We ran SevenNet-l3i5 (machine-learned potential) on Ge2SeSO6 (Pm) (remark: doubtful: it relaxed to a cell whose proportions differ from the given one's by over 8%) and found that its average volume per atom is 20 Å³ per atom. When ordered In0.5Al0.5Sb (P-4m2, No. 115) is calculated with MACE-MPA-0+D3(BJ) (machine-learned potential) (remark: without LO-TO splitting), the highest-frequency Γ mode without LO–TO splitting is 294 cm⁻¹.